Simulation summary

crystal  case  functional  remark  transition-state energy for polarization switching, relative to the initial polar state [meV per formula unit]  ΔE(reversed − initial), same dopant site occupancy [meV per formula unit]  spontaneous polarization Ps (half the switched charge along c) [μC/cm2]
Sc- and Ta-codoped o-ZrO2 (Pca2₁), Sc at 12.5% and Ta at 12.5% of the cation sublattice  zero stress, single Zr24Sc4Ta4O64 SQS, homogeneous polarization switching via Pbcm, O ions crossing the cation planes  DFT-LDA  not checked against measurements  126.9  0.2  66.6
polar orthorhombic (Pca21) ZrO2 with Ce on 12.5% of the cation sites, with the dopants filling adjacent cation planes in turn, normal to the polar phase's a axis  stress-free, Zr28Ce4O64 cell, uniform polarization reversal with the polar and spacer layers swapping roles  r2SCAN+rVV10  not checked against measurements  25.9  -0.1  50.1
Nd-substituted polar orthorhombic ZrO2 with Nd on 6.25% of cation sites and 1.56% of the O sites vacant to compensate it  zero stress, single Zr30Nd2O63 SQS, homogeneous polarization switching via the tetragonal phase  DFT (PBEsol)  not checked against measurements  37.6  26.6  47.6
polar orthorhombic (Pca21) ZrO2 with Sr on 3.12% of the cation sites and compensating vacancies on 1.56% of the O sites  (111) film at +2% biaxial strain, one quasi-random Zr31SrO63 cell, uniform polarization reversal with oxygen crossing the cation planes, through Pbcm  DFT (r2SCAN)  not checked against measurements  149.0  -1.0  70.7